Computed values

A Ga atom (with a share of the trapped electrons; neighbours O at 1.84, 1.89 and 1.98 Å; nearest metal Zn at 2.45 Å; 2.1 Å from the defect) at an O vacancy (charge 0; the missing O was bonded to 1 In, 1 Ga and 2 Zn; nearest metals Zn at 1.8 Å, Ga at 2.1 Å, In at 2.5 Å, Zn at 2.6 Å and Zn at 2.9 Å) in amorphous In-Ga-Zn oxide (In:Ga:Zn = 1:1:2) was studied in HSE06 ΔSCF on r2SCAN geometries (remark: not checked against measurements; a learned potential made the glass), where its Ga 2p XPS binding energy shift vs. the mean over Ga atoms in the defect-free film equals -0.85 eV.
the gas-phase reaction CH3C(CH2)NC(CH3)NC(CH3)CH3 → CH3C(CH2)NCCH3 + CH3C(CH3)N was studied in a collision-limit estimate on ωB97M(2)//PBE0-D3(BJ) with Lindemann falloff (remark: not checked against measurements), where its log10 of the upper limit to the rate constant in s⁻¹ at 300 °C in 100 Pa of N₂ equals -10.5.